DFT results

Q: What does mBEEF give for Mo2FeB2 (space group P4/mbm) (+0.8% (110) biaxial strain)?
A: The reflectivity at 589 nm is 57.27 %, the real refractive index (589 nm) is 3.500, the extinction coefficient at 589 nm is 3.537, the real refractive index (193 nm) is 1.841 and the extinction coefficient at 193 nm is 2.617.

Task: estimate the r²SCAN-L result for V5RuSi2 (space group P-4m2).
Answer: average DOS within approximately ±0.2 eV of the Fermi level 0.523 states/eV per atom